First-principles data

Au1 Co1 Cu1 In1 (No. 216), ε$_{biax}$ = -1.2% in the (110) plane by LDA → average DOS within approximately ±0.2 eV of the Fermi level 0.663 states/eV per atom, Fermi-surface average of v$_{F}$ 4.609 10⁵ m/s, spin polarisation near the Fermi level -17.41 %, largest atomic spin magnetic moment 0.369 μ_B, strain-induced change in total energy 4.268 meV atom⁻¹
C4 Nb1 Si3 (No. 156) by optB88-vdW → average DOS within approximately ±0.2 eV of the Fermi level 0.419 states/eV per atom
Au3 Cu1 Sn4 (No. 10) by LAK → average DOS within approximately ±0.2 eV of the Fermi level 0.309 states/eV per atom
MnP-type platinum silicide, ε$_{biax}$ = -4.5% in the (001) plane by LDA (VWN) → average DOS within approximately ±0.2 eV of the Fermi level 0.276 states/eV per atom
β-manganese monoboride, at 3 GPa by LDA → average DOS within approximately ±0.2 eV of the Fermi level 0.481 states/eV per atom, spin polarisation near the Fermi level 32.05 %, largest atomic spin magnetic moment 1.956 μ_B
SbTaS4 (Cm), at 1.5 GPa by PBE+D3(BJ) → average DOS within approximately ±0.2 eV of the Fermi level 0.237 states/eV per atom
C1 Pb1 Si1 Sn1 (No. 160), +1.5% [1$\bar{1}$00]/[0001] shear strain by rVV10 → average DOS within approximately ±0.2 eV of the Fermi level 0.389 states/eV per atom, Fermi-surface average of v$_{F}$ 7.644 10⁵ m/s, strain-induced change in total energy -0.012 meV atom⁻¹, tangential stress -0.019 GPa
C2 Tl1 Y1 Zn1 (No. 115) by rev-vdW-DF2 (remark: doubtful) → average DOS within approximately ±0.2 eV of the Fermi level 0.375 states/eV per atom